DFT results

## Al2Ge2O7 (space group P21/c, No. 14), (010) surface plane, thickness t = 9.6 Å
MACE-MPA-0 (machine-learned potential) results
surface energy: 1.01 J/m²

## BaSr2Zn (space group P4/mmm)
SOGGA results
density of states within about 0.2 eV of the Fermi energy: 1.147 states/eV per atom
average vF: 2.995 10⁵ m/s

## Zr2Nb2WC5 (space group Cm, No. 8), neutral C vacancy (site 2 of 5), 30-atom simulation cell, with respect to the elemental phases
PBEsol results
energy of formation: 0.20 eV

## Cd3Zn5Se8 (space group Pmm2, No. 25)
PBE0 results
theoretical largest gap near EF: 2.546 eV
theoretical ε(lowest unoccupied) − ε(highest occupied): 2.546 eV

## Ti3MoC2N2 (space group C2, No. 5)
r²SCAN results
theoretical energy band gap: 0.00 eV

## YbVO4 (space group I41/amd), (110) surface, 4.9 Å film
HISS results
conduction band minimum below the vacuum level: 4.36 eV

## Zr7CN6 (space group C2/m, No. 12), neutral Zr vacancy (site 3 of 4), 42-atom host supercell
PBEsol results
density of states within about 0.4 eV of the Fermi energy: 0.275 states/eV per atom

## Ti5Si3 (space group P63/mcm)
r2SCAN-L results
density of states within about 0.4 eV of the Fermi energy: 0.704 states/eV per atom

## HfZrS4 (space group C2/c, No. 15)
HSE06+D3 results
unit cell dimension a: 12.04 Å
length of lattice vector b: 7.277 Å
unit-cell parameter c: 6.303 Å
density ρ: 4.788 g/cm³
average nearest-neighbor distance: 2.536 Å
lattice angle β of the conventional cell: 90.01 degrees

## Ga4PAsSb2 (space group I-4), Te substituting for P, 1 in 4
r2SCAN+D4 results
remark: doubtful
substitution energy E_sub: 1.18 eV

## La3CuO6 (space group Cmc21, No. 36), neutral La self-interstitial, 40-atom host supercell
BEEF-vdW results
total magnetization of the cell: 5 Bohr magnetons
maximum local spin moment: 0.764 Bohr magnetons

## MgRuO4 (space group P2/c, No. 13), (001) surface plane, thickness t = 10.1 Å
BEEF-vdW results
workfunction: 6.06 eV

## TiNb3C2N2 (space group I4/mmm)
PBEsol results
E_form: -1.07 eV per atom

## half-Heusler MgPdSb (space group F-43m), (110) surface, 19.9 Å film
rMGGAC results
density of states within about 0.2 eV of the Fermi energy: 0.406 states/eV per atom

## Mg3Ir2Ag (space group P4/mmm, No. 123), (110) surface plane, thickness t = 4.5 Å
PET-OMat-S (machine-learned potential) results
surface energy: 1.23 J/m²

## Co5NiCu4 (space group P3m1, No. 156), Ir-on-Co substitution (site 1 of 5), doped with 20% iridium
v2-sregTM results
density of states within about 0.4 eV of the Fermi energy: 0.791 states/eV per atom
electron spin polarization in an energy window around EF: -45.79 %
total magnetization of the cell: 7.433 Bohr magnetons
maximum local spin moment: 1.815 Bohr magnetons

## RuIr3 (space group P63/mmc)
r2SCAN+rVV10 results
density of states within about 0.4 eV of the Fermi energy: 1.053 states/eV per atom

## Y3NiAl3Ge2 (space group P31m, No. 157), neutral Y vacancy, 27-atom host supercell
r2SCAN+SOC results
density of states within about 0.4 eV of the Fermi energy: 0.388 states/eV per atom

## Ti3C2N (space group C2/m, No. 12), Zr-on-Ti substitution (site 2 of 2), 1 of 15 replaced
r²SCAN results
unit cell dimension a: 5.292 Å
length of lattice vector b: 9.179 Å
unit-cell parameter c: 3.055 Å
average nearest-neighbor distance at the 6-coordinate dopant site: 2.223 Å
change in average atomic volume: 2.104 %

## KTlPb2Br6 (space group R3, No. 146), Te-on-Br substitution (site 1 of 2), 1 of 18 replaced
r²SCAN results
total magnetization of the cell: 1 Bohr magnetons
maximum local spin moment: 0.495 Bohr magnetons

## In3PAs2 (space group P21), neutral As vacancy (site 2 of 2), 24-atom cell, from the pure elements
OFR2 results
remark: doubtful: it includes the strain energy of another functional's geometry
energy of formation: 2.57 eV

## Mn2AlB2 MAB phase, N-on-B substitution, 1 of 10 replaced
PBEsol results
density of states within about 0.4 eV of the Fermi energy: 0.641 states/eV per atom
electron spin polarization in an energy window around EF: 26.00 %
total magnetization of the cell: 6.065 Bohr magnetons
maximum local spin moment: 0.824 Bohr magnetons

## Cd3Zn5Se4Te4 (space group R3m, No. 160), S-on-Se substitution (site 4 of 4), 1 of 12 replaced
HSE06 results
remark: doubtful: it includes the strain energy of another functional's geometry
substitution energy E_sub: 0.03 eV

## wurtz-stannite Cu2ZnSiS4, Ga-on-Cu substitution, 1 of 8 replaced
r²SCAN results
theoretical largest gap near EF: 1.502 eV
theoretical ε(lowest unoccupied) − ε(highest occupied): 1.502 eV
experiment: undoped Cu2ZnSiS4 (orthorhombic, wurtzite-derived, Pmn21): band gap 3.25 eV

## MnCu3Te4 (space group P-43m, No. 215)
HSE06 results
total magnetic moment per atom: 0.32 μB per atom

## GdOCl (space group P4/nmm, No. 129), (100) surface plane, thickness t = 5.8 Å
HSE03 results
theoretical energy band gap: 4.62 eV

## IrPTe (space group P21/c, No. 14), (001) surface plane, thickness t = 6.0 Å
TPSS results
theoretical energy band gap: 0.00 eV

## PtIn4 (space group P4/nbm, No. 125), (101) surface plane, thickness t = 8.5 Å
PBEsol results
average nearest-neighbor distance: 2.717 Å
separation of the film's two opposite outermost atomic planes: 7.144 Å
smallest interatomic separation: 2.682 Å

## In5Ga2Sb7 (space group F222, No. 22)
PBEsol results
density of states within about 0.4 eV of the Fermi energy: 0.422 states/eV per atom

## LaAg5 (space group F-43m, No. 216), neutral La on the Ag site (16-fold site), 24-atom host supercell
r²SCAN results
mean radial displacement of the defect's first coordination shell (positive outward): 0.037 Å
displacement d_max of the most displaced host atom: 0.121 Å

## LaTlInBiSe4 (space group P2/m)
r²SCAN results
me*: 0.21 m_0

## Ta3VFe4P4 (space group Pm, No. 6)
AM05 results
remark: doubtful: it includes the strain energy of another functional's geometry
E_form: -1.00 eV per atom